compound & system & functional & remark & A_iso(⁶⁹Ga) [MHz] & principal value of A(⁶⁹Ga) with the smallest magnitude [MHz] & ⁶⁹Ga hyperfine principal value (intermediate in magnitude) [MHz] & largest-magnitude ⁶⁹Ga A-tensor principal component [MHz] \\
\hline
amorphous In-Ga-Zn-O (In:Ga:Zn = 1:4:1) & Ga atom (neighbours O at 1.83, 1.87, 1.88 and 1.90 Å; nearest metal In at 3.11 Å; 6.9 Å from the defect) at an O vacancy holding one H (charge 0; as H on metal; the missing O was bonded to 1 In and 2 Ga; nearest metals Ga at 1.7 Å, Ga at 2.1 Å, In at 3.0 Å, Ga at 3.2 Å and Ga at 3.3 Å) & r2SCAN meta-GGA & not checked against measurements; a learned potential made the glass; it may ionize in a larger cell; this method's Ga and In couplings were 30 to 70% too small in two measured radicals; the isotropic part lacks core polarization; this form is never the stable one in HSE06 & 121 & 119 & 119 & 126 \\
amorphous InGaZnO4 with a low mass density of 5.53 g cm⁻³ & Ga atom (neighbours O at 1.83, 1.84 and 1.86 Å; H at 1.66 Å; nearest metal In at 3.02 Å; 1.66 Å from the defect) at an O vacancy holding one H (charge 0; as H on metal; the missing O was bonded to 2 In, 1 Ga and 1 Zn; nearest metals Ga at 1.8 Å, In at 2.0 Å, In at 2.5 Å, Zn at 2.6 Å and In at 3.2 Å) & r2SCAN meta-GGA & not checked against measurements; a learned potential made the glass; this method's Ga and In couplings were 30 to 70% too small in two measured radicals; the isotropic part lacks core polarization; this form is never the stable one in HSE06 & 201 & 187 & 188 & 228 \\
Ga2O3 (amorphous) & Ga atom (neighbours O at 1.86, 1.88, 1.99 and 2.02 Å; nearest metal Ga at 2.67 Å; 5.07 Å from the defect) with the most spin in its sphere at an O vacancy (charge +1; the missing O was bonded to 3 Ga; nearest metals Ga at 1.9 Å, Ga at 2.2 Å, Ga at 3.1 Å, Ga at 3.1 Å and Ga at 3.2 Å) & LAK on r2SCAN geometries & not checked against measurements; a learned potential made the glass; the isotropic part lacks core polarization; this form is never the stable one in HSE06 & 949 & 898 & 900 & 1048 \\
amorphous In-Ga oxide (In:Ga = 1:2) & Ga atom (neighbours O at 1.85, 1.86, 1.89 and 1.91 Å; nearest metal Ga at 3.07 Å; 6.69 Å from the defect) at an O vacancy holding one H (charge 0; as H on metal; the missing O was bonded to 1 In and 2 Ga; nearest metals Ga at 1.7 Å, Ga at 1.9 Å, Ga at 3.0 Å, Ga at 3.2 Å and In at 3.3 Å) & r2SCAN meta-GGA & not checked against measurements; a learned potential made the glass; it may ionize in a larger cell; this method's Ga and In couplings were 30 to 70% too small in two measured radicals; the isotropic part lacks core polarization; this form is never the stable one in HSE06 & 162 & 158 & 159 & 168 \\
amorphous In-Ga-Zn oxide (In:Ga:Zn = 1:2:1) & Ga atom (neighbours O at 1.85, 1.88 and 1.93 Å; nearest metal Ga at 3.09 Å; 1.75 Å from the defect) with the most spin in its sphere at an O vacancy holding one H (charge 0; as H on metal; the missing O was bonded to 1 In, 2 Ga and 1 Zn; nearest metals Ga at 1.8 Å, In at 1.9 Å, Zn at 2.6 Å, Ga at 2.6 Å and In at 3.6 Å) & HSE06 on r2SCAN geometries & not checked against measurements; a learned potential made the glass; this method's Ga and In couplings were 30 to 70% too small in two measured radicals; the isotropic part lacks core polarization; this form is never the stable one in HSE06 & 1670 & 1611 & 1614 & 1786 \\
amorphous In-Ga-O with In:Ga = 1:5 & Ga atom (neighbours O at 1.83, 1.85, 1.89 and 1.97 Å; nearest metal Ga at 2.99 Å; 4.15 Å from the defect) at an O vacancy holding one H (charge 0; as H on metal; the missing O was bonded to 1 In and 2 Ga; nearest metals Ga at 1.9 Å, In at 2.2 Å, Ga at 2.3 Å, Ga at 3.1 Å and Ga at 3.5 Å) & LAK on r2SCAN geometries & not checked against measurements; a learned potential made the glass; the isotropic part lacks core polarization; this form is never the stable one in HSE06 & 442 & 418 & 419 & 490 \\
amorphous Ga-Zn-O with Ga:Zn = 2:1 & Ga atom (neighbours O at 1.86, 1.86 and 1.92 Å; nearest metal Zn at 2.69 Å; 3.05 Å from the defect) with the most spin in its sphere at an O vacancy holding one H (charge 0; as H on metal; the missing O was bonded to 3 Ga; nearest metals Ga at 2.2 Å, Ga at 2.3 Å, Ga at 2.4 Å, Ga at 2.7 Å and Zn at 3.0 Å) & HSE06 on r2SCAN geometries & not checked against measurements; a learned potential made the glass; this method's Ga and In couplings were 30 to 70% too small in two measured radicals; the isotropic part lacks core polarization; this form is never the stable one in HSE06 & 3059 & 2983 & 2986 & 3209 \\
amorphous Ga-Zn oxide (Ga:Zn = 1:1) & Ga atom (neighbours O at 1.86, 1.91 and 1.96 Å; H at 2.02 Å; nearest metal Zn at 2.75 Å; 1.68 Å from the defect) with the most spin in its sphere at an O vacancy holding one H (charge 0; as H on metal; the missing O was bonded to 2 Ga and 2 Zn; nearest metals Ga at 1.7 Å, Ga at 1.9 Å, Zn at 2.2 Å, Zn at 2.4 Å and Zn at 3.5 Å) & r2SCAN meta-GGA & not checked against measurements; a learned potential made the glass; this method's Ga and In couplings were 30 to 70% too small in two measured radicals; the isotropic part lacks core polarization; this form is never the stable one in HSE06 & 2168 & 2102 & 2109 & 2291 \\
amorphous In-Ga-Zn-O (In:Ga:Zn = 2:1:3) & Ga atom (neighbours O at 1.82, 1.85, 1.85 and 1.90 Å; nearest metal Zn at 2.89 Å; 4.85 Å from the defect) at an O vacancy with one H 3.0 Å away (charge 0; as H on metal; the missing O was bonded to 2 In and 2 Zn; the metals nearest to the vacant site are In at 1.8 Å, Zn at 2.1 Å, Zn at 2.1 Å, Zn at 2.5 Å and Zn at 3.4 Å) & r2SCAN meta-GGA & not checked against measurements; a learned potential made the glass; the structure isn't a minimum in HSE06; this method's Ga and In couplings were 30 to 70% too small in two measured radicals; the isotropic part lacks core polarization; this form is never the stable one in HSE06 & 51.0 & 48.8 & 49.2 & 54.8 \\
amorphous Ga-Zn oxide (Ga:Zn = 5:1) & Ga atom (neighbours O at 1.86, 1.87, 1.89 and 1.94 Å; nearest metal Ga at 2.86 Å; 1.79 Å from the defect) at an O vacancy with one H 2.9 Å away (charge 0; as H on metal; the missing O was bonded to 3 Ga; the metals nearest to the vacant site are Ga at 1.7 Å, Ga at 1.8 Å, Ga at 2.2 Å, Ga at 3.4 Å and Ga at 3.4 Å) & r2SCAN meta-GGA & not checked against measurements; a learned potential made the glass; this method's Ga and In couplings were 30 to 70% too small in two measured radicals; the isotropic part lacks core polarization; this form is never the stable one in HSE06 & 250 & 219 & 226 & 305 \\